- O at the Σ9 (221)[1-10] symmetric tilt grain boundary in fcc Rh, solute coverage 1.15 atoms/nm²: r2SCAN meta-GGA (remark: this method missed its lab check) impurity segregation energy at its preferred segregation site, relative to its preferred site in bulk rhodium (negative if bound) -0.99 eV